Simulation summary

[r2SCAN] LaY₄Al₂, (112̄0) surface slab, approximately 8 Å thick, indexed in the ordered unit cell, with Ga on the outermost Al sites: density of states within about 0.2 eV of the Fermi energy = 1.196 states/eV per atom
[r2SCAN] In2GaAlP4 [Pm], Ge substituting for P (site 3 of 8), 1 in 16 (remark: doubtful): net spin magnetic moment per cell = 0.372 μ_B, highest spin magnetic moment among all atomic sites = 0.084 μ_B
[PBEsol] Hg2GeSe4 [I-4], Ga substituting for Hg (site 2 of 2), 1 in 10: substitutional energy = -0.16 eV
[HISS+SOC] La₂Fe₂Al₂C(010) surface [C2/m], 10.5 Å thick: electron work function = 3.61 eV
[optB88-vdW] Ba₃Pt₄Sn₄ [I4̄3m], substitutional Sb on the Sn site (Sb_{Sn}), doped with 25% antimony: density of states within about 0.4 eV of the Fermi energy = 0.550 states/eV per atom
[PBEsol] Sc₃SnN₂ [P6₃/mmc]: density of states within about 0.4 eV of the Fermi energy = 0.257 states/eV per atom
[HSE06+D3(BJ)] HfPt₄S₄Se₆ [C2/m], neutral S-site vacancy (V_{S}) (next to 2 Hf and 1 Pt), 30-atom supercell: computed max. energy gap near EF = 0.839 eV, computed HOMO-LUMO gap = 0.839 eV
[r2SCAN] BeZnS₂ [Cm]: computed smallest valence-to-conduction band gap at the same k-point = 3.879 eV
[TASK] Al6BAs7 [R3m], Pb substituting for Al (site 2 of 6), 1 in 24 (remark: doubtful: the moment doesn't fit the electron count, so bands are partly filled on this k-mesh): net spin magnetic moment per cell = 0.597 μ_B, highest spin magnetic moment among all atomic sites = 0.077 μ_B
[HSE06+D3] Zr₂TiSn₂Se₁₀ [C2/m], freestanding sheet, 1-layer slab: computed bandgap energy = 0.97 eV
[HSE03] 4Hb-TaS2 [P63/mmc]: density of states within about 0.4 eV of the Fermi energy = 0.457 states/eV per atom
[SevenNet-l3i5 (machine-learned potential)] MnCo₄Ru [Amm2]: average volume per atom = 11.3 Å³/atom
[PET-OMat-S (machine-learned potential)] zircon-type GdVO₄(100) surface, 3.6 Å thick: γ_surf = 0.58 J/m2
[LDA] Sc₂AsTe [R3̄m], substitutional Se on the Te site (Se_{Te}), substituted fraction x = 1/7: density of states within about 0.4 eV of the Fermi energy = 0.467 states/eV per atom
[r2SCAN+rVV10+SOC] BaAg3Sn [I4mm], (100) surface, 5.0 Å film: density of states within about 0.2 eV of the Fermi energy = 0.540 states/eV per atom
[r2SCAN] Pt₅In [C2/m], neutral Pt-site vacancy (V_{Pt}) (site 3 of 3), 36-atom host supercell, In-rich regime: defect formation enthalpy ΔHf = 0.04 eV